DFT results

When AgTe₃ [Im-3m] (+1.5% uniaxial strain along [111]) is calculated with DFT (LDA), the energy relative to the unstrained cell is 0.781 meV/atom and the uniaxial stress, positive in tension is 0.629 GPa.
We ran MACE-MPA-0 (machine-learned potential) on Nb₂ZrHfO₈ [Pm] (-0.75% uniaxial strain along [001]) and found that its energy relative to the unstrained cell is 0.180 meV/atom and its uniaxial stress, positive in tension is -0.683 GPa.
When BiPbAu₄ [F-43m] (+1.6% biaxial strain in the (001) plane, other dimensions held) is calculated with MACE-MPA-0 (machine-learned potential), the energy relative to the unstrained cell is 5.762 meV/atom and the mean in-plane stress, positive in tension is 2.483 GPa.
When AlGa [P-3m1] (+3.6% biaxial strain in the (0001) plane, other dimensions held) is calculated with PET-MAD-S 1.6 (machine-learned potential), the energy relative to the unstrained cell is 17.53 meV/atom and the mean in-plane stress, positive in tension is 4.266 GPa.